DFT results

rock-salt HfC [Fm-3m], +3% biaxial strain in the (111) plane by WC (remark: without LO-TO splitting) → highest phonon wavenumber at q = 0 (without LO–TO splitting) 415 cm-1